| Compound | Space group | System | Functional | Remark | Result | measured |
|---|---|---|---|---|---|---|
| rhombohedral HgSeTeZn | R3m, rhombohedral | - | DFT-PBEsol | - | lowest optical phonon frequency at Γ (imaginary shown as negative) 22.88 cm-1 | - |
| KAu3O2 | P-3m1 | - | MACE-MPA-0 (machine-learned potential) | doubtful: it relaxed to a cell whose proportions differ from the given one's by over 8% | lowest optical phonon frequency at Γ (imaginary shown as negative) 44.13 cm-1 | - |
| orthorhombic NbO$_6$Pb$_2$Sc | Pmm2, orthorhombic | - | DFT-PBEsol | - | lowest optical phonon frequency at Γ (imaginary shown as negative) -105.5 cm-1; one-third of the trace of the high-frequency dielectric tensor 6.559; isotropically averaged refractive index n(λ → ∞) 2.561 | - |
| sodalite-type magnesia | - | (001)-plane biaxial strain: -2% | DFT-PBE | - | lowest optical phonon frequency at Γ (imaginary shown as negative) 178.9 cm-1; one-third of the trace of the high-frequency dielectric tensor 2.587 | unstrained MgO (Fm-3m): electronic permittivity = 3.01 (single crystal, two-oscillator Lorentz fit, IR reflectance dispersion analysis) |
| beta-diantimony tetroxide | C2/c, monoclinic | uniaxially strained by -3% along [100] | DFT-PBEsol | - | lowest optical phonon frequency at Γ (imaginary shown as negative) 85.28 cm-1 | - |
| Mg2STe | P3m1 | -1% biaxial strain in the (11-20) plane | MACE-MPA-0+D3(BJ) (machine-learned potential) | - | lowest optical phonon frequency at Γ (imaginary shown as negative) 55.74 cm-1 | - |
| NiCu2 | I4/mmm | -0.8% biaxial strain in the (001) plane | DFT-PBE | - | lowest optical phonon frequency at Γ (imaginary shown as negative) 152.1 cm-1 | - |
| tetragonal O$_2$SnSr | P4mm, tetragonal | - | rev-vdW-DF2 | - | lowest optical phonon frequency at Γ (imaginary shown as negative) 144.0 cm-1 | - |